Simulation summary

the reaction Rh(acac)(CO)2(g) + 3 N2H4(g) → Rh(s) + 4 CO(g) + 7/2 H2(g) + 3 N2(g) + 3 CH4(g), acac: acetylacetonate / rev-vdW-DF2 (remark: this method missed its lab check, putting depositions too far uphill) / electronic energy of reaction 0.64 eV / ΔG at 200 °C with each gas at 1 bar -6.98 eV / ΔG at 300 °C with each gas at 1 bar -8.26 eV / ΔG at 400 °C with each gas at 1 bar -9.56 eV
gaseous CF2ClCF2Cl, name: 1,2-dichlorotetrafluoroethane / CCSD(T)//ωB97X-D3(BJ) / vertical ionisation energy (VIE) 12.50 eV
amorphous SiO2 with 4.1 OH per nm², reaction [C8H11O2Si]* + Mo(CO)6 → [C8H11O2Si]Mo(CO)5* + CO at a full inhibitor layer of trimethoxy(phenyl)silane (bound by SiPh(OMe)3 + H* → SiC8H11O2* + CH4O; 2.1 per nm²), 1.45 nm² cell, gas at 10 Pa / transition-state theory on rev-vdW-DF2//r2SCAN+rVV10 (remark: not checked against measurements; one patch of a glass that a learned potential made; the slab has a lower form; with estimated vibrations) / log10(r_net / s⁻¹) per site at 150 °C, competing reactions neglected -9.3 / log10(r_net / s⁻¹) per site at 250 °C, competing reactions neglected -7.4 / log10(r_net / s⁻¹) per site at 350 °C, competing reactions neglected -6.1
CH3Cl(a) → CH3(a) + Cl(a) on TiN(100)-N/Ti / r2SCAN+rVV10//rev-vdW-DF2 (remark: the same calculation in rev-vdW-DF2 missed its lab check; a structure isn't fully relaxed) / forward activation barrier from the adsorbed reactant 0.13 eV / transition-state energy referenced to the vapour-phase reactant -0.43 eV
gaseous SnMe3(OH), name: hydroxotrimethyltin / ωB97X-D3(BJ) / maximum C-Sn-O angle 108 degrees
Ti at the Σ19 (116)[1-10] symmetric tilt grain boundary in bcc Mo, substituting on the most open Mo site, one solute atom per 0.61 nm² / r2SCAN (remark: this method missed its lab check) / energy of the segregated solute minus that of the solute on a substitutional site in bulk Mo -0.10 eV
anatase TiO2 with 1 Zn for Ti and 2 Sb for Ti in 8 formula units, lowest arrangement found, stress-free, space group P2, the ideal anatase cell's axes a ≤ b / PBEsol (remark: the same calculation in PBEsol on the r2SCAN+rVV10 structure missed its lab check) / aa component of the electronic dielectric tensor 5.61 / high-frequency dielectric constant along b 5.61 / optical dielectric constant along the c axis 5.34
bare RuAl(110), N atom (bonded to N) of intact adsorbed N2, coverage 1.00 per nm² / r2SCAN on r2SCAN+rVV10 geometries / Bader atomic charge q(N) in the electronic ground state 0.30 e / net Bader charge of the core-ionized nitrogen atom, core-hole charge included -0.64 e / Bader electrons gained by the adsorbate upon core-hole creation (overestimates the charge transfer) 0.99
4H-SiC, fluorine-vacancy pair (FC–VSi), 4H polytype, charge +2, spin 3/2, on the hexagonal site of Si and the quasi-cubic site of C, about Cs symmetry, nucleus: C with 3 Si at 1.84 to 1.85 Å, with the most spin, mean of 3 alike / r2SCAN on HSE06 geometries (remark: a state with opposed spins is lower; not HSE06's ground state) / spin-up minus spin-down electron count in the atom's Voronoi cell 0.762 electrons
InGaZnO4 in P2/m, silicon-vacancy pair (SiGa–VIn), Ga and Zn ordered in rows, charge -1, spin 1/2, on the In site with 6 O at a mean 2.19 Å, about C1 symmetry, nucleus: In with 6 O at 2.13 to 2.23 Å, 5.1 Å from the atom with the most spin / HSE06 (remark: the isotropic part lacks core polarization) / smallest-magnitude principal component of the indium-115 hyperfine interaction -5.87 MHz / intermediate-magnitude principal value of the ¹¹⁵In hyperfine tensor -6.44 MHz / largest-magnitude principal value of the ¹¹⁵In hyperfine tensor -6.57 MHz
InP:Se (F-43m, N_Se = 3.1×10²⁰ cm⁻³, 1.56% of P sites), periodic array of neutral dopants, at the undoped r2SCAN+rVV10 lattice, no spin-orbit coupling / r2SCAN (remark: the same calculation in HSE06 missed its lab check) / Burstein–Moss shift ΔE_BM (undoped host, rigid bands, same electron concentration) 0.893 eV / electron effective mass from the plasma frequency (undoped host, rigid bands, same n) 0.258 mₑ / unscreened plasmon energy of the undoped host at matched electron density in the rigid-band approximation (RBA) 1.28 eV
gas-phase reaction Mo(NEtMe)6 + NH3 → Mo(NH2)(NEtMe)5 + HNEtMe / PBE0-D3(BJ) (remark: not checked against measurements; the barrier from the reactants' complex may be much higher) / enthalpy of activation at 298 K (one step, relative to separated reactants) 255.5 kJ mol⁻¹ / entropy of the transition state relative to the separated reactants at 298 K and 1 bar, single step -193 J/(mol K)